We ran RPBE ΔSCF on r²SCAN+rVV10 geometries on a surface W atom (bonded to H and 10 W, and to C of the adsorbate; level with the adsorbate-free surface's top heavy atom; one of 3 alike) beside reacted GaMe3 (split into CH3Ga (on W) and 2 × CH3 (on W)) on bare W(110) (coverage 0.88 per nm²) (remark: its lab check passed, but had no case like this; other products may be lower) and found that its binding energy of the W 4f7/2 photoemission line (zero at the Fermi level, calibrated using one measured line) is 31.25 eV and its binding energy offset of the tungsten 4f7/2 photoemission peak from the substrate's own peak is -0.14 eV.